Simulation summary

compound & case & theory & remark & result \\
\hline
zircon-type hafnium(IV) silicate & P(O) defect & DD-RSH-CAM & an unsure finite-size correction; this method missed its lab check & (+/5+) thermodynamic transition level above the valence band edge 3.97 eV; (+/5+) thermodynamic transition level below the conduction band edge 4.89 eV \\
CH3CNHC on Rh(111) & - & rev-vdW-DF2 & this method missed its lab check & ΔE_f (vs. CH4(g), NH3(g), H2(g)) 3.15 eV \\
B27-titanium monoboride & r2SCAN structure, axes b < c < a & PBEsol + Boltzmann transport with a constant relaxation time & the same calculation in r2SCAN missed its lab check on Hall coefficients for a constant mean free path; so anisotropic that a polycrystal's value can lie far from the mean & ordinary R_H at 295 K (H ∥ a, low-field limit, negative if electron-like) 0.557 ×10⁻¹⁰ m³/C; ordinary Hall effect (OHE) coefficient in a weak b-axis magnetic field at 295 K (negative for electrons) 2.66 ×10⁻¹⁰ m³/C; low-field ordinary Hall coefficient R_H at 295 K for B ∥ c 0.681 ×10⁻¹⁰ m³/C; ordinary R_H at 295 K (low-field limit, directional average, negative if electron-like) 1.30 ×10⁻¹⁰ m³/C \\
aqueous conversion of [Hf(HO2)(O2)(OH)3(H2O)]²⁻ (pentagonal bipyramidal, singlet, ligand bound by 3 O, protonated at O) to [Hf(HO2)2(OH)4]²⁻ (octahedral, singlet, ligand bound by 2 O, protonated at O ×2) & balanced by liquid water; ligand, in any protonation state: peroxide & ωB97M-V/SMD//B3LYP-D4 with 12 explicit outer waters and a learned potential's vibrations & not checked against measurements; unsure by about 10 kJ/mol & ΔG° at 25 °C 37.0 kJ mol⁻¹ \\
gas-phase dissociative ionization e⁻ + ZnEt(NH2) → Zn(NH2) + C2H5⁺ + 2 e⁻ & - & ωB97M-V//ωB97X-D3(BJ) & not checked against measurements & thermodynamic energy threshold E_thr at 0 K 10.99 eV \\
aqueous reaction with reactants Cl2 and Ge(OH)2(GeH3)2 and products GeH3Cl and GeCl(OH)2(GeH3) & undissociated molecules at 1 mol/L in pure water, no explicit solvent & ωB97M-V/C-PCM//B3LYP-D4 & checked against only a few measurements & change in Gibbs energy on reaction at 25 °C -313.2 kJ mol⁻¹ \\
clean Ru(0001) & reaction Ru(tmm)(CO)3 → C7H5O3Ru* + H* (by C-H scission; Ru(tmm)(CO)3 = tricarbonyl(trimethylenemethane)ruthenium) at a full inhibitor layer of ethanol (bound by EtOH → C2H5O* + ½ H2; 5.7 per nm²), less one molecule per cell,, 1.57 nm² cell & r2SCAN+rVV10 & the inhibitors move aside, over an unknown barrier & reacting C–H bond distance at the saddle point 1.58 angstrom; reacting H–Ru bond distance at the saddle point 1.66 angstrom; reacting C–Ru bond distance at the saddle point 2.18 angstrom \\
gas-phase dissociative electron attachment e⁻ + BH(NMe3) → B(NMe3) + H⁻ & - & B2GP-PLYP-D3(BJ)//ωB97X-D3(BJ) & not checked against measurements; a ground state's spin is unsure & thermodynamic energy threshold E_thr at 0 K 3.06 eV \\
magnesium monoxide & Al(i) defect & hybrid DFT (HSE06) & a lower state may be missing; a charge may not be stable; this method missed its lab check on levels & ZPL for capture of a valence-band hole (initial charge state +2) 4.46 eV; Franck–Condon shift for hole capture at charge +2 2.54 eV; avg. phonon energy (h⁺ capture at q = +2) 49 meV; lower bound on the electron–phonon coupling strength (Huang–Rhys S) for hole capture at defect charge +2 51.3; classical barrier for nonradiative hole capture in charge state +2 0.36 eV; PL peak position for radiative hole capture by the +2 charge state 1.92 eV \\
magnesium- and titanium-codoped wurtzite AlN, with 12.5% and 12.5% of cation sites occupied, respectively & stress-free, one quasi-random Al36Mg6Ti6N48 cell & r2SCAN+rVV10 & this method missed its lab check & ion-clamped dielectric constant perpendicular to c 4.76; ε_∞ parallel to c 5.11 \\
gaseous Mg(EtCp)⁺ & cation of: (ethylcyclopentadienyl)magnesium & ωB97M-V//ωB97X-D3(BJ) & - & spin multiplicity of the ground state 1 \\
gaseous BMe(NMe3) & name: methyl(trimethylamine)boron & ωB97M-V//ωB97X-D3(BJ) & not checked against measurements & vertical IE 5.86 eV; adiabatic IP 5.30 eV \\
the intermediate in the aqueous cleavage of the Ga-N bond of Ga(OH)2(H2O)-NH2 (a cluster model of GaN) by HF & 3 further explicit waters, etchant at 1 mol/L, a path on which the metal first binds the new group; at this point: with the bond whole and a new group other than water on the metal & B3LYP-D4/C-PCM & - & Ga–N_LG distance (LG: leaving group) 1.984 angstrom; new Ga–F bond length 1.829 angstrom; entering group–reaction centre–leaving group bond angle 104 deg \\
a-SiO2 slab with 4.1 surface OH per nm² & reaction O-H* + HfCp(OMe)3 → O-Hf(OMe)3* + CpH (HfCp(OMe)3 = (cyclopentadienyl)trimethoxohafnium), 1.45 nm² cell, gas at 10 Pa & transition-state theory on HSE06-D3(BJ)//r2SCAN+rVV10 & r2SCAN+rVV10 missed its lab check on sticking probabilities; one patch of a glass that a learned potential made; the adsorbed and transition states count from slightly different forms of the surface; the reference surface relaxed to a lower form; the slab has a lower form; with estimated vibrations & log10 of the first-order rate constant for reaction of the adsorbed species, in s⁻¹, at 250 °C 0.1 \\
CrI⁺ → Cr⁺ + I in the gas phase & - & ωB97M-V//ωB97X-D3(BJ) & not checked against measurements; includes a large, rough spin-orbit shift & 0 K dissociation energy 1.45 eV \\
gaseous GeF(OH) & name: fluoro(hydroxo)germanium & ωB97M-V without VV10//ωB97X-D3(BJ) & not checked against measurements & isotropic static electronic polarizability 5.14 Å3 \\
fluorinated monoclinic ZrO2(-111), with 18.0 F per nm² & etch step HBr(g) → Br (on 1 Zr) + H (on 1 O) (HBr splitting its H-Br bond, starting over Zr and O), 1.33 nm² cell & HSE06-D3(BJ)//r2SCAN+rVV10 & not checked against measurements; a surface atom is also pulled from its site; the surface is metastable, as it has a lower form & reaction energy from separated reactants to product 0.80 eV \\
amorphous Al2O3 on amorphous InGaZn4O7 & Al atom (bonded to 4 O at 1.74 to 1.96 Å; 1.7 Å from the defect's centre; 3.4 Å into the amorphous Al2O3 from the interface) at an O vacancy (charge 0; 5.1 Å into the amorphous Al2O3 from the interface) in a stack & r2SCAN ΔSCF on HSE06 geometries & atoms' shifts narrowly missed their lab check; one small model of the interface; the frozen core made Al's shifts 12% off in test molecules & change in the same atom's Al 2p binding energy on introducing the defect -0.60 eV \\
polar orthorhombic (Pca21) HfO2 with Ga on 12.5% of the cation sites and Nb on 12.5% of the cation sites & stress-free, one quasi-random Hf24Ga4Nb4O64 cell, uniform polarization reversal with oxygen crossing the cation planes, through Pbcm & r2SCAN+rVV10 & this method missed its lab check; real films switch at far lower fields & forward intrinsic coercive field (maximum-slope estimate from the switching path) 14.0 MV/cm; intrinsic coercive field from the maximum slope of the switching path, backward 14.5 MV/cm \\
antipolar orthorhombic (Pbca) Hf0.5Zr0.5O2 doped with 12.5 cat.% Gd, charge-compensated by oxygen vacancies on 3.12% of the O sites & stress-free, one quasi-random Hf14Zr14Gd4O62 cell & DFT (LDA) & not checked against measurements; 4f levels left out & computed band gap E_g (counting any defect levels) 3.78 eV \\
α-phase Al2O3(0001) surface after hydroxylation, with an areal density of bridging OH of 15.3 nm⁻² & reaction Ru(chd)(CO)3 → Ru(chd)(CO)2* + CO (neutral ligand's displacement; chd = 1,3-cyclohexadiene), 1.37 nm² cell & RPBE//r2SCAN+rVV10 & not checked against measurements & ΔE_ads before reaction (negative if bound) 0.26 eV; reaction energy ΔE, separated reactants → separated products 2.35 eV; reaction energy from separated reactants to separated products, best site found 1.74 eV; reaction energy from separated reactants to adsorbed products, before desorption 2.39 eV; desorption energy of the gas-phase product -0.04 eV \\
the aqueous conversion of [In(C3H6NO3)(H2O)4]²⁺ (octahedral, singlet, ligand bound by 1 amine N and 1 carboxyl O, protonated at alcohol O) to [In(C3H7NO3)(OH)(H2O)4]²⁺ (octahedral, singlet, ligand bound by 1 carboxyl O, protonated at alcohol O and amine N) & balanced by liquid water; ligand, in any protonation state: L-serinate & r2SCAN-D4/SMD//B3LYP-D4 with no outer waters & not checked against measurements & ΔG° at 25 °C 3.6 kJ mol⁻¹ \\
Ga2O3 glass & reaction Ga-O + H2O → Ga-OH + H-O of one molecule with one Ga-O bond, at one 1.89 Å bond picked for a low transition state, with the attacked Ga bonded to 5 O, and the leaving O to 3 Ga at angles of 103° and 118° to the bond & rev-vdW-DF2 on r2SCAN+rVV10 geometries & the same calculation in r2SCAN+rVV10 missed its lab check on reaction energies; a learned potential made the glass; other bonds change too; the search is unsure in glasses with a metal & energy of the product minus that of the free molecule plus the empty glass -0.48 eV \\
Th at the Ir(111)/N-terminated wurtzite AlN(000-1) coincidence interface & most stable interstitial site, one solute atom per 0.77 nm², matched at 4:3 surface cells, rotated by 30°, AlN strained by 1% and 1% & DFT (r2SCAN) & not checked against measurements; an idealized interface, with no sites tried inside the AlN & solute segregation energy, referenced to a substitutional site in bulk Ir (negative values favour segregation) -3.53 eV \\